DFT results

Within BEEF-vdW, Sc2Hf2CoIrCu2 (space group P-4m2, #115) (remark: doubtful: it includes the strain energy of another functional's geometry) is found to have an energy of mixing from ScHfIrCu and ScHfCoCu in the F-43m structure of 1.543 meV/atom.